Simulation summary

With r²SCAN, we obtain for RbIrCdH6 (P312) a bulk modulus of 34 GPa.

Calculations on LiSr3NbO6 (R-3c) with r²SCAN yield a bulk modulus of 101 GPa.

With r2SCAN+rVV10, we obtain for trigonal GST225 a bulk modulus of 37 GPa. In the lab, it shows a bulk modulus of 44 GPa (trigonal, 298 K, Birch-Murnaghan fit, K' fixed at 4, high-pressure X-ray diffraction).

Calculations on brandtite (Ca2Mn(AsO4)2·2H2O) with r2SCAN+U yield a bulk modulus of 77 GPa.

Calculations on Ca2LaGe4 (Immm) with r²SCAN yield a bulk modulus of 58 GPa.

Calculations on Li3NdSb2 (P-3m1) with r²SCAN yield a bulk modulus of 45 GPa.

Calculations on Fe3ZnN (R-3m) with r²SCAN yield a bulk modulus of 168 GPa.

Calculations on Mn2Hf3S8 (C2/m) with r²SCAN yield a bulk modulus of 61 GPa.

Calculations on NbPN3 (Amm2) with r²SCAN yield a bulk modulus of 205 GPa.

Calculations on NbAuBi (I4/mmm) with r²SCAN yield a bulk modulus of 86 GPa.

Calculations on barium disulfide (I4/mcm) with r2SCAN+rVV10 yield a bulk modulus of 49 GPa.

Calculations on BaSrAu4 (P6/mmm) with r²SCAN yield a bulk modulus of 55 GPa.

With r2SCAN+rVV10, we obtain for La2MnSnSe5 (Cmc2_1) a bulk modulus of 58 GPa.

With r²SCAN, we obtain for CaPt2Al2 (I4/mmm) a bulk modulus of 111 GPa.

Calculations on copper indium disulfide (P3m1) with r²SCAN yield a bulk modulus of 68 GPa. In the lab, CuInS2 (chalcopyrite, I-42d) shows a bulk modulus of 71.1 GPa.

With r²SCAN, we obtain for YHf2Pd9 (P4/mmm) a bulk modulus of 172 GPa.

With r²SCAN, we obtain for Cu7Ag (R-3m) a bulk modulus of 150 GPa.

Calculations on Ba2ZnSb (Amm2) with r2SCAN+rVV10 yield a bulk modulus of 29 GPa.

Calculations on Sr2PdPt4Si3 (P-4m2) with r²SCAN yield a bulk modulus of 128 GPa.

With r²SCAN, we obtain for Nb5Al3 (I4/mcm) a bulk modulus of 164 GPa.

Calculations on UFe8Al4 (I4/mmm) with r²SCAN yield a bulk modulus of 124 GPa.

Calculations on Nd3WO6(BO3) (P6_3) with r²SCAN yield a bulk modulus of 134 GPa.

Calculations on Fe2MnGa (Immm) with r²SCAN yield a bulk modulus of 124 GPa.

With r²SCAN, we obtain for NbZn2 (P63/mmc) a bulk modulus of 155 GPa.

Calculations on Y4CoZn (C2/c) with r²SCAN yield a bulk modulus of 50 GPa.

With r²SCAN, we obtain for Ru2TaIn (Fm-3m) a bulk modulus of 242 GPa.

With r²SCAN, we obtain for MgCu2-type BaPd2 a bulk modulus of 82 GPa.

Calculations on BaIn2Sb2 (R-3m) with r2SCAN+rVV10 yield a bulk modulus of 40 GPa.

With r²SCAN, we obtain for BiMg2IrO8 (Cmmm) a bulk modulus of 140 GPa.

With r²SCAN, we obtain for Ba2SrRhO6 (C2/m) a bulk modulus of 110 GPa.

With r2SCAN+rVV10, we obtain for Bi6MnTe10 (R-3m) a bulk modulus of 31 GPa.

Calculations on Y2Ni3AgSn4 (P-4m2) with r²SCAN yield a bulk modulus of 103 GPa.